* the aqueous cleavage of the Si-Si bond of SiH(SiH3)(OH)-SiH3 (a cluster model of silicon) by H3PO4, 3 further explicit waters, etchant at 1 mol/L, direct path with no adduct: ωB97M-V/C-PCM//B3LYP-D4 (remark: this method missed its lab check; the change with temperature is unreliable) log10 of the Eyring rate per bond in s⁻¹ (80 °C, 1 mol/L of etchant) -5.6, log10 of the Eyring rate per bond in s⁻¹ (160 °C, 1 mol/L of etchant) -4.1
* bare Ru(0001), inhibitor layer of (diethylamino)trimethylsilane (bound by SiMe3(NEt2) → SiC7H18N* + ½ H2), 1.57 nm² cell: RPBE//r2SCAN+rVV10 (remark: r2SCAN+rVV10 missed its lab check on layers' densities and losses; a molecule has in effect broken) reaction energy per added molecule (from 0 to 0.6 per nm²) 1.09 eV, reaction energy per added molecule (from 0.6 to 1.3 per nm²) 1.57 eV
* vacancy-compensated Y-doped Hf0.5Zr0.5O2 (monoclinic, P21/c) with 6.25% Y on cation sites and 1.56% vacancies on O sites, polar-phase (001) in-plane lattice, ε_∥ = -2%, this phase in its lowest-energy epitaxial orientation, single quasirandom Hf15Zr15Y2O63 supercell: LDA (remark: not checked against measurements) mean static permittivity (at fixed strain) 17.3, static permittivity normal to the film (at fixed strain, with its long axis along the film's normal and its twofold axis in the film's plane) 15.0, mean optical permittivity 5.08, lowest principal static permittivity (at fixed strain) 14.8, middle principal static permittivity (at fixed strain) 18.0, highest principal static permittivity (at fixed strain) 19.0
* C2H2 adsorbed on a bare TiSi2 (C54) (001) slab, non-dissociative adsorption, θ = 0.64 nm⁻²: optB88-vdW (remark: the thin slab distorts; the surface is metastable, as it has a lower form) shortest bond from adsorbate C to surface Si 1.87 Å
* decomposition of surface-bound Ti(CH3)Br3 to surface-bound TiBr3 and CH3 on aluminum-terminated Al3Ti(110): harmonic transition-state theory on r2SCAN+rVV10//rev-vdW-DF2 (remark: the same calculation in rev-vdW-DF2 missed its lab check on barriers; may include the slab's own magnetism; the program warned about an electronic state; a stray imaginary mode, so a lower structure may lie near; no saddle was found on the path) log10 of the backward rate constant in s⁻¹ (300 °C, per site at unit coverages) 11.2
* cubic In2O3, Si_In-V_O, charge +3, on the In site with 6 O at 2.13 to 2.23 Å, atom: O with 1 Si at 1.66 Å and 3 In at 2.38 to 2.43 Å, 1.7 Å from the defect: PBEsol ΔSCF on r2SCAN geometries (remark: such values missed their lab check) core-level O 1s binding-energy shift (relative to the perfect crystal) 1.58 eV
* gaseous Mo(NtBu)2Cl, name: bis(tert-butylimido)chloromolybdenum: ωB97X-D3(BJ) Hirshfeld charge on the Mo atom 0.64 e, Hirshfeld charge on each tert-butylimido ligand -0.18 e, Hirshfeld charge on the Cl atom -0.28 e, Hirshfeld spin population on the Mo atom 1.01, Hirshfeld spin population on each tert-butylimido ligand -0.02, Hirshfeld spin population on the Cl atom 0.02
* amorphous SiO2 with 4.1 OH per nm², etch step (*O)SiF3 + CF4(g) → *OCF3 + SiF4(g) (CF4 breaking the last Si-O back bond; once the site has reacted with 2 HF), at the Si that starts bonded to F at 1.56, F at 1.57, F at 1.57 and O at 1.60 Å, whose 1.60 Å bond breaks, 1.45 nm² cell: RPBE//r2SCAN+rVV10 (remark: r2SCAN+rVV10 missed its lab check on barriers; one patch of a glass that a learned potential made; one site of one small amorphous model; the surface is metastable, as it has a lower form) activation barrier (from the adsorbed state) 2.88 eV, transition-state energy (relative to the separated reactants) 3.15 eV, reverse barrier (from the adsorbed products) 2.89 eV, overall barrier (largest rise from any state to a later one, desorption included) 3.15 eV